DFT results

Task: estimate the r2SCAN+rVV10 result for Na4UPu3Se8 (R-3m).
Answer: volume 26.4 A^3/atom

Q: What does r2SCAN+rVV10 give for Ba2NiCu (R3m)?
A: The nickel electric field gradient (V_zz) is 4.21 ×10²¹ V/m², the asymmetry parameter of the electric field gradient at Ni is 0.00, the modulus of the nickel nuclear quadrupole coupling e²Qq/h is 16.5 MHz, the highest-frequency Ni NQR line is 8.25 MHz, the copper electric field gradient (V_zz) is 5.86 ×10²¹ V/m² and the asymmetry parameter of the electric field gradient at Cu is 0.00.